DFT results

Q: What does r2SCAN+rVV10 give for trigonal In3N2 (P3m1, No. 156)?
A: The shear modulus is 29 GPa and the elastic modulus is 78 GPa.